Compound & System & Method & Remark & Reaction energy (each species adsorbed separately) [eV] \\
\hline
reaction Ru(tmm)(CO)3* → Ru(tmm)(CO)2* + CO* on Al-terminated RuAl(100) & tmm: trimethylenemethane & optB88-vdW//rev-vdW-DF2 & this method puts whole depositions too far uphill; a bond is so stretched that an adsorbate may be little more than its pieces & -1.54 \\